Simulation summary

CaO6Sr2Te (P21/c, #14); an optimally tuned hybrid (PBE-based); tuned SR EXX fraction: 26.7 %; spread Ω of the Wannier function used in the optimal tuning: 1.44 Å²
Co4Ge3La2Sn (P4mm, #99); r²SCAN; ΔHf: -0.4 eV/atom
Ca2Fe2O5 (P21/m, #11); r2SCAN+U; density ρ: 4.10 g/cc; decomposition energy ΔEd (compound minus competing phases): 84 meV/atom; vs lab value: Ca2Fe2O5 (Pnma): density 4.02 g/cm³ (single crystal, X-ray density, X-ray diffraction)
B6CuS3 (R-3, #148); GGA-PBE; net magnetization: 0.0 μB/atom
Ca2O6RuY (Cmc21, #36), bands: r2scan; r²SCAN; frontier d-band width W: 1.05 eV; t_max (frontier d bands): 0.150 eV; spread of the on-site energies of the frontier d orbitals: 0.55 eV
FeVO3 (P63/mmc); r²SCAN; computed bandgap: 0.0 eV
Rh2SmSn (Fm-3m, #225); GGA-PBE (remark: 4f moments left out); net magnetization: 0.0 μB/atom
Cs3H3Pd (P4/mmm, #123); r²SCAN; density ρ: 4.17 g/cc; decomposition energy ΔEd (compound minus competing phases): 44 meV/atom; atomisation energy per atom: 2.13 eV/atom
GeIrO4 (P-421m, #113); r2SCANh; net magnetization: 0.0 μB/atom
GeO4Re (I41md, #109); r²SCAN; density ρ: 8.64 g/cc; decomposition energy ΔEd (compound minus competing phases): 116 meV/atom; atomisation energy per atom: 5.41 eV/atom
AgF8Sn (C2/c, #15); r²SCAN; net magnetization: 0.0 μB/atom
chiolite-type Cr3F14Na5; r2SCAN+U; density ρ: 3.30 g/cc; decomposition energy ΔEd (compound minus competing phases): 6 meV/atom
HfO6Se2 (Pnnm, #58); r²SCAN; ΔHf: -1.8 eV/atom
PtS2Tl2 (Immm, #71); HSE; computed smallest direct gap: 0.66 eV
B2CHfNi2 (I4/mmm, #139); r²SCAN; V/N: 10 A^3/atom
FeHO2 (Cmc21, #36), element: Fe; r2SCAN+rVV10, calibrated; isomeric shift of the ⁵⁷Fe Mössbauer line: 0.44 mm/s
AlIr2SiU (P4/nmm, #129); r²SCAN; ΔHf: -0.9 eV/atom
La4BiAuO4 (Cmmm); GGA-PBE; ΔHf: -2.7 eV/atom
LiLuMgAu (F-43m); r²SCAN; density ρ: 8.61 g/cc; decomposition energy ΔEd (compound minus competing phases): 31 meV/atom; atomisation energy per atom: 3.26 eV/atom; DOS at EF: 0.82 per eV per atom
GaTb (Cmcm, #63); GGA-PBE (remark: 4f levels left out); computed bandgap: 0.0 eV
Ru4Rh3Pt9 (Pm-3m); r²SCAN; computed bandgap: 0.0 eV
Ag2FeIO6 (P21/c); r²SCAN; density ρ: 7.14 g/cc; atomisation energy per atom: 3.40 eV/atom
HO2Rh (Fdd2, #43); r²SCAN; density ρ: 6.87 g/cc; decomposition energy ΔEd (compound minus competing phases): -69 meV/atom
BaCaP2Sr (P3m1, #156); r2SCANh; V/N: 33 A^3/atom
FNTh (R-3m, #166), gap: G0W0, wavelength: 589, thickness: 500; r2SCAN with independent particles and G0W0's gap, at 589 nm; refractive index at 589 nm (for photon energies below the direct gap): 2.23; birefringence at 589 nm (if below the direct band gap): 0.094
As2Au3Rb2Tl (R-3m, #166); r2SCAN+rVV10; ΔHf: -0.3 eV/atom
BaGeN4W (I-4, #82); HSE; ΔHf: -0.5 eV/atom
TeZn; r2SCAN+rVV10; incompressibility: 52 GPa; vs lab value: bulk modulus 51 GPa (zincblende)
AgHgTe2Tl (Cmc21, #36); an optimally tuned hybrid (PBE-based, with a spin-orbit correction); excess of the minimum direct energy gap over Eg as predicted by the optimally tuned hybrid: 0.28 eV
Ca2I6Th (P3m1, #156); r2SCAN+rVV10 (remark: the crystal is unstable); decomposition energy for loss of solid I: 1.70 eV per I atom
γ-BeLi2O4Si; HSE; computed bandgap: 7.7 eV
Ba8NiSi (P4/nmm, #129); r²SCAN; V/N: 53 A^3/atom